Computed values

- A15 V3Ge (Pm-3n): HSE06 lowest zone-center optical phonon frequency (negative if imaginary) 135.5 cm-1